r2SCAN meta-GGA predicts that N_O in amorphous In-Ga-Zn-O (In:Ga:Zn = 1:1:4) (at an O site originally bonded to Ga at 1.84 Å, Ga at 1.88 Å, Zn at 2.02 Å, Zn at 2.25 Å) (remark: a learned potential made the glass; not checked against measurements, and a related check on crystals missed; a single hole may be bound too weakly; one site in one model) has a trap depth Ec − Et (+/0) of 0.39 eV and a trap level Et − Ev (+/0) of 0.78 eV.

HSE06 ΔSCF on r2SCAN geometries gives a Ga atom (neighbours O at 1.86, 1.89, 1.89, 1.97 and 2.04 Å; nearest metal Ga at 2.93 Å; 2.09 Å from the defect) at an O vacancy (charge +2; the missing O was bonded to 3 Ga; nearest metals Ga at 2.1 Å, Ga at 2.1 Å, Ga at 2.3 Å, Ga at 2.7 Å and Ga at 3.1 Å) in glassy Ga2O3 (remark: not checked against measurements; a learned potential made the glass; without the cell's charged background, about 0.2 eV higher per unit of positive charge) a Ga 2p XPS binding energy shift vs. the mean over Ga atoms in the defect-free film of 0.30 eV.

optB88-vdW//rev-vdW-DF2 gives CH2NCH on the Si-terminated (111) surface of NiSi2 (remark: the same calculation in rev-vdW-DF2 missed its lab check; the surface itself rearranges) a reaction energy to form it from the gases CH4, NH3 and H2 of 2.84 eV.

unimolecular rate theory on ωB97M(2)//PBE0-D3(BJ) gives gaseous AlH2(Me-amd) (10 Pa in 100 Pa of N2, Me-amd: N,N'-dimethylacetamidinate) (remark: the same calculation in ωB97M-V missed its lab check on main-group rates) a log10(k_tot/s⁻¹) for one-step unimolecular decomposition at 100 °C of -19.4, a log10(k_tot/s⁻¹) for one-step unimolecular decomposition at 200 °C of -12.8, a log10(k_tot/s⁻¹) for one-step unimolecular decomposition at 300 °C of -8.5, a log10(k_tot/s⁻¹) for one-step unimolecular decomposition at 400 °C of -5.4 and a thermal decomposition temperature, defined by k = 0.01 s⁻¹ for total one-step unimolecular decomposition of 555 °C.

optB86b-vdW gives a 4-layer stack of WSi2N4 in AbBcBbA BcCaCcB AbBcBbA BcCaCcB stacking (sites lettered from the bottom, anions in capitals) (remark: not checked against measurements) an interlayer gap d between layers 1 and 2 from the bottom, measured between facing atomic planes of 2.988 Å, an interlayer gap d between layers 2 and 3 from the bottom, measured between facing atomic planes of 2.989 Å and an interlayer gap d between layers 3 and 4 from the bottom, measured between facing atomic planes of 2.988 Å.

HSE06 hybrid DFT predicts that nitrogen vacancy near the SiO2/GaN(1-100) interface (3.4 Å into the GaN from interface 2, at a site bonded to 4 Ga) (remark: one site in one model; a metastable level; this method missed its lab check) has a vertical transition level relative to the valence band maximum of GaN, q = +2 → +1 of 1.53 eV, an E(q = +1, geometry of q = +2) − E(q = +1, relaxed geometry) of 1.03 eV, a vertical transition level relative to the valence band maximum of GaN, q = +1 → +2 of -0.26 eV, an E(q = +2, geometry of q = +1) − E(q = +2, relaxed geometry) of 0.76 eV and a configuration-coordinate difference ΔQ between the +2 and +1 charge states of 4.3 amu^½ Å.

HSE06 hybrid DFT predicts that a Re interstitial (Re_i) in Si (charge 0, spin 1/2, about D2 symmetry, nucleus: Si with 4 Si at 2.35 to 2.39 Å and 1 Re at 2.72 Å, 2.72 Å from the atom with the most spin, mean of 2 alike, the lower in isotropic coupling's size of 2 such) (remark: sensitive to the k-mesh) has a net spin within the atom's Voronoi cell of 0.004 electrons, a spin-up minus spin-down s occupation in the atom's PAW sphere of -0.002 electrons, a site-projected net spin of p character (PAW sphere) of -0.007 electrons and an atomic d spin population ρd (PAW sphere) of 0.004 electrons.

r2SCAN+rVV10 gives a Cl atom (bonded to Mo; accepting an H bond from O) of intact adsorbed MoOCl4 on hydroxylated α-Al2O3(0001), with 15.3 bridging OH per nm² (coverage 0.73 per nm²) (remark: a bond of the surface opens) a r(Cl-Mo) of 2.46 Å, a H···acceptor distance of the hydrogen bond accepted from O of 2.13 Å and a height relative to the topmost heavy atom of the surface before adsorption of 2.8 Å.

PBEsol + Boltzmann transport gives L12 MgAg3 (remark: the same calculation in r2SCAN missed its lab check) a ρph(295 K) of 2.96 μΩ-cm, a ρph(373 K) of 3.78 μΩ-cm and a ρph(673 K) of 6.92 μΩ-cm.

r2SCAN+rVV10 predicts that one Ar atom in Si4O5N2 with an amorphous structure (at one cell's lowest site, centred 3.21 Å from the nearest atom of the undisturbed glass, closest contact Ar to O 3.22 Å) (remark: not checked against measurements; a learned potential made the glass) has an E_sol (vs. free gas, < 0 if bound) of -0.28 eV and a ΔZPE of dissolution of 0.01 eV.

ωB97M-V//ωB97X-D3(BJ) gives gaseous Cu(OH)(Me-amd) (name: (N,N'-dimethylacetamidinato)(hydroxo)copper) a weight of N-centered 2p orbitals in the vertical-ionization hole orbital of 83 %, a weight of H-centered 1s orbitals in the vertical-ionization hole orbital of 10 % and an rms radius of the hole orbital for vertical ionization of 1.8 Å.

r2SCAN+rVV10 predicts that the reaction [C2H5O]* + HfCp2Me2 → Me* + [C2H5O]Hf(C5H5)2Me (HfCp2Me2 = bis(cyclopentadienyl)dimethylhafnium) at a full inhibitor layer of ethanol (bound by EtOH → C2H5O* + ½ H2; 6.7 per nm²), less one molecule per cell, on bare (110) face of tungsten (1.48 nm² cell) (remark: an inhibitor lifts off the surface, over an unknown barrier; includes a rearrangement of the surface; the reference layer relaxed to a lower form) has a reacting Hf···O separation at the transition state of 2.08 Å, a reacting Hf···C separation at the transition state of 2.75 Å and a reacting C···W separation at the transition state of 3.17 Å.

CCSD(T)//ωB97X-D3(BJ) gives the gas-phase conversion of SiCl4 to SiCl3OCH3 via protonolysis by CH3OH with release of HCl (remark: the same calculation in ωB97M-V missed its lab check on activation energies) a ΔH‡(298 K) relative to separated reactants on the singlet surface of 71.2 kJ/mol.

r2SCAN+rVV10 predicts that Y/Ta-codoped Hf0.5Zr0.5O2 in the antipolar Pbca phase, 12.5 cation% Y and 12.5 cation% Ta (stress-free, one quasi-random Hf12Zr12Y4Ta4O64 cell) (remark: not checked against measurements) has a smallest of the three pseudocubic lattice parameters of 5.030 Å, a middle pseudocubic lattice parameter of 5.086 Å and a longest edge of the pseudocubic cell of 5.245 Å.

ωB97M-V/C-PCM//B3LYP-D4 predicts that the aq. reaction producing CH3COOH + GeHF(GeH3)(OGeH3) from CH3C(O)OOH + GeHF(GeH3)2 (undissociated molecules at 1 mol/L in pure water, no explicit solvent) (remark: checked against only a few measurements) has a reaction free energy at 25 °C of -363.6 kJ/mol.

RPBE predicts that CoSi2 (cobalt silicide) (Fm-3m) (fluorite-type structure, in tension along [221], other stresses relaxed) (remark: not checked against measurements; the structure may change to another form before the highest stress; the functionals may not fail in the same way) has an engineering tensile strain at peak stress of 27.5 %.

ωB97M-V/SMD//B3LYP-D4 gives the aq. reaction producing HBr + Si(NH2)(SiH3)3 from NH3 + SiBr(SiH3)3 (undissociated molecules at 1 mol/L in pure water, no explicit solvent) (remark: checked against only a few measurements) a reaction free energy at 25 °C of 61.5 kJ/mol and an electronic reaction energy of 69.1 kJ/mol.

DFT-LDA predicts that AlN (wurtzite), Sc content 25% of cation sites (stress-free, one quasi-random Al36Sc12N48 cell, lowest unconstrained path found for polarization reversal in 48 formula units) (remark: not checked against measurements) has a transition-state energy for polarization switching, relative to the initial polar state of 73.4 meV per formula unit.

rev-vdW-DF2 gives BH2(ads) on F-precovered Ir(111) with an F areal density of 7.8 × 10^14 cm⁻² (1.03 nm² cell) a net Bader charge of the adsorbate of 0.30 e, an adsorption-induced work function change of -0.20 eV and a wavenumber of the stiffest harmonic adsorbate mode of 1812 cm⁻¹.

ωB97M-V//PBE0-D3(BJ) gives the gas-phase reaction Al(CH3CH(CH2)CH3)2(acac) → Al(CH3CH(CH2)CH3)(CH3CHCH2)(acac) + CH3 (acac: acetylacetonate) (remark: not checked against measurements) a ΔH_298K of reaction of 348.5 kJ/mol.

CCSD(T)//ωB97X-D3(BJ) gives the dissociation of NbOF3 into NbF3 and O in the gas phase (remark: not checked against measurements; some of this molecule's thresholds have a large triples correction; a ground state's spin is unsure) a bond strength (BDE, 0 K) of 7.89 eV.

r2SCAN+rVV10 predicts that an isolated slab of 6 cation layers cleaved from bulk brookite TiO2 parallel to (001) (indexed on a 9.2 × 5.4 × 5.1 Å cell, with 2 × (O replaced by 2 F) on each face per 50 Å² cell) (remark: not checked against measurements; these methods wrongly put other TiO2 phases below rutile) has an energy relative to the bulk rutile (P42/mnm) phase and free HF and H2O at 0 K of -7.1 meV per cation and a bulk transformation energy from rutile (P42/mnm) to the polymorph from which the slab was cut of -15.8 meV per cation.

r2SCAN meta-GGA gives Ga-site Mg at a c-type TSD in GaN (gallium nitride) (P6_3mc) (Burgers vector [0001], line along [0001], lowest core structure found, one defect per 10.4 Å of line) (remark: this method missed its lab check in Si) a binding energy to the dislocation (positive = attractive) for a mid-gap Fermi level, charge state 0 at the core and -1 in the bulk of 0.80 eV, an Eb to the dislocation (q = 0, Eb > 0 attractive) of 1.91 eV and an Eb to the dislocation (q = -1, Eb > 0 attractive) of 0.70 eV.

RPBE//rev-vdW-DF2 predicts that the CHNH* → HCN* + H* step on the Si-terminated IrSi(011) slab (axes b < a < c) (remark: not checked against measurements) has an energy of reaction with all species adsorbed separately of 0.74 eV.